Rb2CdZn2S4 (C2/m), neutral Zn vacancy, 36-atom cell, from the pure elements by MACE-MPA-0 (machine-learned potential) -> formation energy 2.18 eV
Sn3Y10Te3 (P-62m, hexagonal), neutral interstitial tellurium, 32-atom supercell, referenced to the pure elements by PET-OMat-S (machine-learned potential) -> formation energy -2.05 eV